Calculated properties

[DFT (PBEsol)] chalcopyrite CuGaTe2 in I-42d, (110) surface, 4.2 Å film: E_surf = 0.35 J/m^2
[DFT (PBEsol)] (100)-oriented intermetallic Sr₂In₂Al surface in C2/m, #12, slab thickness = 10.4 Å: E_surf = 0.91 J/m^2
[r2SCAN+rVV10] (11-20)-oriented BaMnP₂Se₈ surface in P-3, #147, slab thickness = 9.1 Å (remark: doubtful: it includes the strain energy of another functional's geometry): E_surf = 0.32 J/m^2
[r2SCAN+SOC] (110)-oriented intermetallic Sc₂HfIn surface in P4/mmm, #123, slab thickness = 9.2 Å: E_surf = 1.28 J/m^2
[DFT (PBEsol)] (110)-oriented intermetallic MnFePtNi₃ surface in P4mm, #99, slab thickness = 3.7 Å: E_surf = 2.32 J/m^2
[DFT (PBEsol)] (101)-oriented U₂N₂Te surface in I4/mmm, #139, slab thickness = 3.7 Å: E_surf = 1.26 J/m^2
[DFT (r2SCAN)] lanthanum bismuth selenide La₆BiSe₅ in C2/m, #12, (010) surface, slab thickness = 19.5 Å: E_surf = 0.92 J/m^2
[DFT (r2SCAN)] zirconium titanium oxide Zr₂TiO₆ in P4₂/mnm, #136, (100) surface, slab thickness = 9.5 Å: E_surf = 1.14 J/m^2